| Compound | System | Method | Remark | Common logarithm of the fraction of sites occupied by the intact molecule at equilibrium at 250 °C, disregarding reactions |
|---|---|---|---|---|
| amorphous SiO2 with 4.1 OH per nm², carrying the product of O-H* + Ru(C6H6)(chd) → O-Ru(C6H6)(chd·H)* | H2 adsorbed, 1.45 nm² supercell, gas pressure 10 Pa | transition-state theory on optB88-vdW//r²SCAN+rVV10 | not checked against measurements; one patch of a glass that a learned potential made; the precursor's own reaction is doubtful; the reference surface relaxed to a lower form; the slab has a lower form | -8.0 |